DFT results

Formula, Symmetry, System, Functional, Result
rhombohedral Li2HfWO6, R3, +1.2% strain applied along the [0001] axis, DFT (PBE), a-axis lattice constant 5.189 Å; c-axis lattice parameter 14.11 Å; density ρ 7.150 g/cm³; average nearest-neighbour interatomic distance 1.968 Å; shortest center-to-vertex distance in the Hf coordination polyhedron 2.014 Å; longest Hf–X distance (X = first-shell neighbor) 2.170 Å
orthorhombic AsTaF8, Cmmm, lattice fixed to that of SbTaF8, PBE+D3(BJ), calculated minimum vertical band gap 2.855 eV